First-principles data

Task: estimate the PET-OMAD-S (machine-learned potential) result for a (10$\bar{1}$0)-oriented trigonal RhAuSn$_{2}$ surface (P$\bar{3}$m1) (10.8 Å thick film).
Answer: surface energy 0.90 J/m2

Q: What does MACE-MPA-0 (machine-learned potential) give for a (0001)-oriented hexagonal Fe$_{3}$As surface (P6$_{3}$/mmc) (4.2 Å thick film)?
A: The surface energy is 1.15 J/m2.

Task: estimate the MEAM (force field) result for the (110) surface of Co2Ni (I4/mmm) (6.9 Å film).
Answer: surface energy 1.98 J/m2

Task: estimate the r²SCAN+D3(BJ) result for a (010)-oriented orthorhombic Ba$_{2}$HfOS$_{3}$ surface (Immm) (5.0 Å thick film).
Answer: surface energy 0.71 J/m2

Q: What does HSE06 give for a (100)-oriented tetragonal HfCo$_{2}$Al$_{5}$ surface (I4/mmm) (9.8 Å thick film) (remark: doubtful: it includes the strain energy of another functional's geometry)?
A: The surface energy is 2.31 J/m2.

Q: What does PET-MAD-S 1.6 (machine-learned potential) give for a (0001)-oriented rhombohedral CoPt$_{2}$Al$_{4}$ surface (R$\bar{3}$m) (6.8 Å thick film)?
A: The surface energy is 1.54 J/m2.

Q: What does r2SCAN give for a (100)-oriented tetragonal MgAgCu$_{2}$ surface (I4/mmm) (3.8 Å thick film)?
A: The surface energy is 1.15 J/m2.

Q: What does HSEsol give for the (110) surface of HfTiMoCo (F-43m) (4.4 Å film) (remark: doubtful: it includes the strain energy of another functional's geometry)?
A: The surface energy is 2.54 J/m2.